1. LaSc2Si3 (space group P4/mmm), on the lattice of LaSc2Al3: r2SCAN+SOC average DOS within approximately ±0.2 eV of the Fermi level 0.816 states/eV per atom